{"compound": "Hf3Co", "space_group": "Cmcm", "method": "DFT-r2SCAN", "second-order elastic constant C11 [GPa]": 179, "second-order elastic constant C12 [GPa]": 58.1, "second-order elastic constant C13 [GPa]": 108, "second-order elastic constant C22 [GPa]": 177, "second-order elastic constant C23 [GPa]": 115, "second-order elastic constant C33 [GPa]": 157}
{"compound": "SrGdCuSe3", "space_group": "Pnma", "method": "r2SCAN+rVV10", "second-order elastic constant C44 [GPa]": 40.3, "second-order elastic constant C55 [GPa]": 14.7, "second-order elastic constant C66 [GPa]": 31.6}